Compound; Symmetry; Method; Result
chalcopyrite copper aluminium diselenide; I-42d, No. 122; DFT-r2SCAN; "elastic stiffness constant C44 43.12 GPa; ω_max(Γ) of the simulation cell 368.4 cm^-1; Voigt-Reuss-Hill Poisson ratio ν_VRH 0.309; longitudinal acoustic velocity (polycrystalline average) 4.881 km s⁻¹; polycrystalline transverse sound velocity 2.567 km s⁻¹; θ_D from elastic constants 306.9 K"
Li2BeSi; F-43m, No. 216; DFT-PBEsol; "elastic stiffness constant C44 79.44 GPa; Voigt-Reuss-Hill Poisson ratio ν_VRH 0.127; longitudinal acoustic velocity (polycrystalline average) 9.209 km s⁻¹; polycrystalline transverse sound velocity 6.019 km s⁻¹; θ_D from elastic constants 868.2 K"
YGaCO; P63mc, No. 186; MACE-MPA-0+D3(BJ) (machine-learned potential); "elastic stiffness constant C44 58.41 GPa; Voigt-Reuss-Hill Poisson ratio ν_VRH 0.290; longitudinal acoustic velocity (polycrystalline average) 6.441 km s⁻¹; polycrystalline transverse sound velocity 3.504 km s⁻¹; θ_D from elastic constants 490.0 K"
NiCuAl2; Fm-3m; HSE12s; "elastic stiffness constant C44 114.6 GPa; Voigt-Reuss-Hill Poisson ratio ν_VRH 0.295; longitudinal acoustic velocity (polycrystalline average) 6.364 km s⁻¹; polycrystalline transverse sound velocity 3.434 km s⁻¹; θ_D from elastic constants 493.6 K"
Ba2FeO2F2; I4/mmm, No. 139; PET-OMat-S (machine-learned potential); "elastic stiffness constant C44 35.48 GPa; Voigt-Reuss-Hill Poisson ratio ν_VRH 0.284; longitudinal acoustic velocity (polycrystalline average) 4.760 km s⁻¹; polycrystalline transverse sound velocity 2.612 km s⁻¹; θ_D from elastic constants 330.6 K"
K2BiO3F; I4mm; SevenNet-0 (machine-learned potential); "elastic stiffness constant C44 16.50 GPa; Voigt-Reuss-Hill Poisson ratio ν_VRH 0.266; longitudinal acoustic velocity (polycrystalline average) 4.062 km s⁻¹; polycrystalline transverse sound velocity 2.295 km s⁻¹; θ_D from elastic constants 290.6 K"
Sn2GeS2Se4; P3m1; rVV10; "elastic stiffness constant C44 7.88 GPa; Voigt-Reuss-Hill Poisson ratio ν_VRH 0.315"
Al2CS; I-42d, No. 122; PET-OMat-S (machine-learned potential); "elastic stiffness constant C44 95.70 GPa; Voigt-Reuss-Hill Poisson ratio ν_VRH 0.246; longitudinal acoustic velocity (polycrystalline average) 8.768 km s⁻¹; polycrystalline transverse sound velocity 5.089 km s⁻¹; θ_D from elastic constants 674.6 K"
TiMoPd; P4/nmm, No. 129; PET-OMAD-S (machine-learned potential); "elastic stiffness constant C44 78.25 GPa; Voigt-Reuss-Hill Poisson ratio ν_VRH 0.332; longitudinal acoustic velocity (polycrystalline average) 5.489 km s⁻¹; polycrystalline transverse sound velocity 2.753 km s⁻¹; θ_D from elastic constants 371.6 K"
MgLaYAl; F-43m, No. 216; DFT-r2SCAN; "elastic stiffness constant C44 53.65 GPa; Voigt-Reuss-Hill Poisson ratio ν_VRH 0.223; longitudinal acoustic velocity (polycrystalline average) 4.680 km s⁻¹; polycrystalline transverse sound velocity 2.794 km s⁻¹; θ_D from elastic constants 306.8 K"
BaIrSiO6; P312, No. 149; DFT-HSE06; "elastic stiffness constant C44 38.07 GPa; maximum spin magnetic moment on a single atom 1.360 μB; Voigt-Reuss-Hill Poisson ratio ν_VRH 0.311; longitudinal acoustic velocity (polycrystalline average) 5.529 km s⁻¹; polycrystalline transverse sound velocity 2.893 km s⁻¹; θ_D from elastic constants 402.3 K"
Hg3S2Te; P3m1, No. 156; Stillinger-Weber (force field); "elastic stiffness constant C44 17.67 GPa; Voigt-Reuss-Hill Poisson ratio ν_VRH 0.357; longitudinal acoustic velocity (polycrystalline average) 3.154 km s⁻¹; polycrystalline transverse sound velocity 1.485 km s⁻¹; θ_D from elastic constants 164.7 K"